Simulation summary

Cu2PSe4 (101) surface in I-42m, thickness t = 9.7 Å
functional: optB86b-vdW
DOS within ~0.2 eV of EF: 0.813 states/eV per atom